{"formula": "rhombohedral BaCa₂(PO₄)₂", "sg": "R3̄", "xc": "r²SCAN", "E(VB) − E(VB−1) [eV]": 0.00}